Simulation summary

Q: What does SCAN give for the zirconium oxide ZrO2 (space group C2/m) (on the lattice of TiO2) (remark: doubtful: a control may not isolate what it is meant to, or may not be quite as described)?
A: The hole mass (harmonic mean over directions) is 3.621 m_e.

Q: What does GGA-PBEsol give for a nanosheet of GeSe (-0.8% uniaxial strain in its plane, at right angles to a shortest lattice vector) (remark: doubtful)?
A: The hole mass (harmonic mean over directions) is 1.583 m_e.

Task: estimate the r2SCAN meta-GGA result for the lead zirconium oxide PbZrO3 (space group Amm2) (+0.8% biaxial strain in the (001) plane).
Answer: hole mass (harmonic mean over directions) 0.623 m_e, energy relative to the unstrained cell 1.453 meV/atom and mean in-plane stress, positive in tension 2.149 GPa

Task: estimate the MS2 result for zinc-blende GaAs (space group F-43m) (at 3 GPa).
Answer: hole mass (harmonic mean over directions) 0.142 m_e
Experiment gives GaAs (F-43m) at ambient pressure a hole mass of 0.47 m_e.

Task: estimate the TASK result for the scandium bismuth oxide Sc3BiO6 (space group R3).
Answer: hole mass (harmonic mean over directions) 4.879 m_e

Task: estimate the GGA-PBEsol result for ZnCd3S2Se2 (space group P3m1).
Answer: hole mass (harmonic mean over directions) 0.228 m_e

Task: estimate the r²SCAN+D3(BJ) result for α-LiAlO2 (space group R-3m) (+0.75% biaxial strain in the (0001) plane).
Answer: hole mass (harmonic mean over directions) 1.744 m_e

Task: estimate the AM05 result for InLiSeTe (space group I212121) (+0.75% biaxial strain in the (001) plane).
Answer: hole mass (harmonic mean over directions) 0.399 m_e, energy relative to the unstrained cell 0.518 meV/atom and mean in-plane stress, positive in tension 0.205 GPa

Task: estimate the GGA-PBEsol result for the scandium gallium aluminum oxide Sc2GaAlO6 (space group Cm) (+3.6% biaxial strain in the (100) plane) (remark: doubtful).
Answer: hole mass (harmonic mean over directions) 2.323 m_e

Q: What does GGA-PBEsol give for the magnesium lead oxide MgPbO2 (space group Amm2) (-0.5% biaxial strain in the (010) plane)?
A: The hole mass (harmonic mean over directions) is 0.700 m_e, the energy relative to the unstrained cell is 0.632 meV/atom and the mean in-plane stress, positive in tension is -1.096 GPa.

Q: What does PBE+D3 give for the indium aluminum gallium oxide In2AlGaO6 (space group R3) (-3% biaxial strain in the (0001) plane) (remark: doubtful)?
A: The hole mass (harmonic mean over directions) is 2.123 m_e.

Q: What does vdW-DF-cx give for the zinc tin oxide ZnSn3O4 (space group P4mm)?
A: The hole mass (harmonic mean over directions) is 0.946 m_e.